## SiO₂ (amorphous, surface OH: 4.1 nm⁻²), band of the Si-O stretch of O bonded to Hf and Si (mixed with the symmetric Hf-O stretch of O bonded to Hf and Si; the higher in wavenumber of 2 such; one mode per cell) at the reacting site after the step O-H* + O-HfI3* → (O)2HfI2* + HI (earlier: HfI4 binds at O-H and loses I as HI), cell area 1.5 nm²
GGA-PBEsol results
remark: not checked against measurements; one small patch, and a learned potential made the glass; the product may have lower forms; rough, from few k-points
infrared intensity per cell, sum of the two in-plane polarizations: 290 km/mol